Computed values

Formula & Case & Method & Remark & Energy of the molecule beside the bond before it reacts (relative to the free gas and the empty glass) [eV] \\
\hline
hydrogenated a-SiCN containing 39 atom % H (Si₃₆N₂₂C₂₈H₅₄ supercell) & reaction Si-C + HCl → Si-Cl + H-C of one molecule with one Si-C bond, at one 1.89 Å bond picked for a low transition state and for a low product, with the attacked Si bonded to 1 H, 1 N and 2 C, and the leaving C to 1 H and 3 Si at angles of 90°, 110° and 146° to the bond & rev-vdW-DF2 on r2SCAN+rVV10 geometries & not checked against measurements; the glass is a bond-switching model & -0.45 \\
porous low-k organosilicate glass (SiCOH) with two methyl groups per three Si atoms (simulated as Si₂₇C₁₈O₄₅H₅₄) & reaction Si-O + HBr → Si-Br + H-O of one molecule with one Si-O bond, scission of one 1.64 Å bond chosen for its low-lying transition state, with 3 O and 1 C around the attacked silicon and 2 Si subtending 133° at the leaving oxygen & rev-vdW-DF2 on r2SCAN+rVV10 geometries & not checked against measurements; the glass is a bond-switching model & -0.39 \\